First-principles data

When Re on Si's site in beta-Si3N4 (space group P63/m) (net spin 1 μB at charge -4 and 2 μB at charge -5, in a metastable form at charge -4) is calculated with DD-r²SCAN (remark: one charge is never the lowest (negative U); a lower electronic state was found; an unsure charge correction; such values missed their lab check), the structural relaxation energy of the q = -4 state from the atomic positions of the q = -5 state is 0.63 eV, the S (q = -4, from the q = -5 geometry) is 11, the energy of the effective phonon mode at charge -4, 1D configuration coordinate for the -4/-5 transition is 46 meV, the structural relaxation energy of the q = -5 state from the atomic positions of the q = -4 state is 0.64 eV, the S (q = -5, from the q = -4 geometry) is 11 and the energy of the effective phonon mode at charge -5, 1D configuration coordinate for the -4/-5 transition is 47 meV.
When a Mg dopant on a Si site neighboring a Sn dopant on a Si site (Mg_Si–Sn_Si) in low quartz (SiO2) (net spin 1 μB at charge -1 and 0 μB at charge -2, in a metastable form at charge -2) is calculated with hybrid DFT (HSE06) (remark: such values missed their lab check), the structural relaxation energy of the q = -1 state from the atomic positions of the q = -2 state is 1.17 eV, the S (q = -1, from the q = -2 geometry) is 40, the energy of the effective phonon mode at charge -1, 1D configuration coordinate for the -1/-2 transition is 22 meV, the structural relaxation energy of the q = -2 state from the atomic positions of the q = -1 state is 1.66 eV, the S (q = -2, from the q = -1 geometry) is 63 and the energy of the effective phonon mode at charge -2, 1D configuration coordinate for the -1/-2 transition is 22 meV.
When Co at an interstitial site (Co_i) in monoclinic HfO2 (net spin 1 μB at charge -2 and 0 μB at charge -3) is calculated with hybrid DFT (HSE06) (remark: one charge is never the lowest (negative U); may be a broken-symmetry spin state; such values missed their lab check), the structural relaxation energy of the q = -2 state from the atomic positions of the q = -3 state is 0.86 eV, the S (q = -2, from the q = -3 geometry) is 28, the energy of the effective phonon mode at charge -2, 1D configuration coordinate for the -2/-3 transition is 23 meV, the structural relaxation energy of the q = -3 state from the atomic positions of the q = -2 state is 0.85 eV, the S (q = -3, from the q = -2 geometry) is 27 and the energy of the effective phonon mode at charge -3, 1D configuration coordinate for the -2/-3 transition is 24 meV.
We ran hybrid DFT (HSE06) on a carbon–silicon divacancy (v_C–v_Si) in 4H-SiC (space group No. 186) (on the quasi-cubic site of C and the quasi-cubic site of Si, net spin 1 μB at charge -1 and 0 μB at charge -2, in a metastable form at charge -2) (remark: such values missed their lab check) and found that its structural relaxation energy of the q = -1 state from the atomic positions of the q = -2 state is 0.33 eV, its S (q = -1, from the q = -2 geometry) is 4.8, its energy of the effective phonon mode at charge -1, 1D configuration coordinate for the -1/-2 transition is 60 meV, its structural relaxation energy of the q = -2 state from the atomic positions of the q = -1 state is 0.36 eV, its S (q = -2, from the q = -1 geometry) is 5.0 and its energy of the effective phonon mode at charge -2, 1D configuration coordinate for the -1/-2 transition is 64 meV.